Computed values

With r2SCAN, we obtain for the (100) face of HfTi<sub>2</sub>N in Cmmm (slab thickness = 11.4 Å) a workfunction of 4.28 eV. With r2SCAN, we obtain for a neutral Sb vacancy defect (v<sub>Sb</sub>) (site 2 of 2) in ordered In<sub>0.25</sub>Al<sub>0.75</sub>As<sub>0.5</sub>Sb<sub>0.5</sub> in R3m (supercell of 32 atoms) an average outward movement of the atoms coordinating the defect site of -0.169 Å and a maximum change in position of a host atom of 0.197 Å. With PBEsol+SOC, we obtain for the (110) face of Li<sub>4</sub>UO<sub>5</sub> in I4/m (slab thickness = 14.2 Å) an electron affinity of 3.47 eV. Calculations on CaSn<sub>2</sub>Se<sub>3</sub> in C2/m with PBEsol (remark: doubtful: it relaxed to a cell whose proportions differ from the given one's by over 8%) yield an effective mass of electrons of 0.16 mₑ.